Ca3AgGa2 in P4/mmm, #123
functional: PBEsol
energy of formation: -0.40 eV per atom

PdCuGa2 in P4/mmm, #123
functional: AM05
energy of formation: -0.34 eV per atom

InYTe2 in R3m
functional: MACE-MPA-0 (machine-learned potential)
energy of formation: -1.00 eV per atom

In5Sn in C2/m, #12
functional: r2SCAN
energy of formation: 0.04 eV per atom

BeHg3Te3S in R3m, #160
functional: HSE06
energy of formation: -0.31 eV per atom

Rb2AuAgTe2 in C2/m, #12
functional: PET-OMAD-S (machine-learned potential)
energy of formation: -0.56 eV per atom

Ti4AlN2S in P-6m2
functional: r2SCAN
energy of formation: -1.51 eV per atom

NaAsSe2 in R-3m, #166
functional: optB88-vdW
remark: doubtful: it includes the strain energy of another functional's geometry
energy of formation: -0.56 eV per atom

ordered Mg0.2Zn0.8Se in I-4, #82
functional: PET-OMAD-S (machine-learned potential)
energy of formation: -0.77 eV per atom

TaCoAl5 in P4/mmm, #123
functional: HSE06
energy of formation: -0.27 eV per atom

HgZn3Te4 in R3m
functional: PBEsol
energy of formation: -0.32 eV per atom

HfRuIrSi2 in I-4m2, #119
functional: MACE-MPA-0 (machine-learned potential)
energy of formation: -0.84 eV per atom

FeNiZn2 in P4/mmm, #123
functional: r2SCAN+rVV10
energy of formation: -0.11 eV per atom

LuScN2 in R3m, #160
functional: r2SCAN
energy of formation: -2.12 eV per atom

BaNiCu2 in R3m, #160
functional: PET-OMat-S (machine-learned potential)
energy of formation: -0.02 eV per atom

In2Al2NP3 in Amm2
functional: r2SCAN
energy of formation: -0.46 eV per atom

PtCuAg2 in P4mm, #99
functional: PBEsol+SOC
remark: doubtful: it includes the strain energy of another functional's geometry
energy of formation: -0.01 eV per atom

CGe3Si6 in Imm2
functional: PBEsol
energy of formation: 0.24 eV per atom

Rb3Sc2AlSb3H3 in R3
functional: r2SCAN
energy of formation: -0.56 eV per atom

LiTlGeF6 in P312, #149
functional: r2SCAN
energy of formation: -2.70 eV per atom

Hf2TiAlC4 in Pmmm, #47
functional: HSE06
remark: doubtful: it includes the strain energy of another functional's geometry
energy of formation: -0.52 eV per atom

ordered CdSe0.75Te0.25 in P3m1, #156
functional: r2SCAN
energy of formation: -0.70 eV per atom

CdZnO2 in I-42d
functional: MACE-MPA-0 (machine-learned potential)
energy of formation: -1.35 eV per atom

ZrGaIn2 in I4/mmm, #139
functional: LDA
energy of formation: -0.43 eV per atom